We ran r²SCAN+rVV10 on Ta4MoS8 (P-3m1) and found that its spin polarization P of the electric current is 18 %.